Calculated properties

Crystal	Symmetry	Case	Functional	Remark	Result
titanium disulfide	#164	ε_biax = +1% in the (0001) plane	DFT-PBE	doubtful	electronic density of states near the Fermi level (within about 0.2 eV) 0.162 states/eV per atom
MgAl	#166	-	DFT-PBEsol	-	electronic density of states near the Fermi level (within about 0.2 eV) 0.415 states/eV per atom; ⟨vF⟩ 11.84 10⁵ m/s
PdCoOTe	#160	-	PBEsol+U	-	electronic density of states near the Fermi level (within about 0.2 eV) 0.465 states/eV per atom; ⟨vF⟩ 4.966 10⁵ m/s; near-EF spin polarization -31.54 %; largest on-site spin moment 2.504 Bohr magnetons
Cr₃B₄	#71	+2% equibiaxial strain in (001), other strain components zero	DFT-PBE	-	electronic density of states near the Fermi level (within about 0.2 eV) 0.739 states/eV per atom; E_strain 13.52 meV per atom; avg. in-plane stress (+ = tension) 13.02 GPa
ZrW2TiSi4	Pmm2	+0.5% biaxial strain in the (100) plane	DFT-PBE	-	electronic density of states near the Fermi level (within about 0.2 eV) 0.459 states/eV per atom; E_strain 0.762 meV per atom; avg. in-plane stress (+ = tension) 1.468 GPa
TiWSi₄	#38	ε_biax = -1.2% in the (001) plane	DFT-PBE	-	electronic density of states near the Fermi level (within about 0.2 eV) 0.599 states/eV per atom; E_strain 3.788 meV per atom; avg. in-plane stress (+ = tension) -3.178 GPa
fluorite-type platinum dialuminide	#225	ε_biax = +1% in the (001) plane	RPBE	-	electronic density of states near the Fermi level (within about 0.2 eV) 0.406 states/eV per atom; ⟨vF⟩ 9.767 10⁵ m/s; E_strain 1.583 meV per atom; avg. in-plane stress (+ = tension) 1.476 GPa
Fe₃NiAs₄	#6	-	rSCAN	doubtful	electronic density of states near the Fermi level (within about 0.2 eV) 0.383 states/eV per atom